a-SiO2 (4.1 OH/nm²), reaction Mo(CO)6 → Mo(CO)5* + CO at a full inhibitor layer of trimethoxy(phenyl)silane (bound by SiPh(OMe)3 + H* → SiC8H11O2* + CH4O; 2.1 per nm²), 1.45 nm² surface unit cell, gas-phase pressure of 10 Pa
functional: transition-state theory on ωB97M-V//r²SCAN+rVV10
remark: not checked against measurements; from a constrained structure, not a true saddle; one patch of a glass that a learned potential made; the slab has a lower form; with estimated vibrations
log10(net TOF / s⁻¹) at 150 °C, without competing reactions: -13.0
log10(net TOF / s⁻¹) at 250 °C, without competing reactions: -10.6
log10(net TOF / s⁻¹) at 350 °C, without competing reactions: -8.9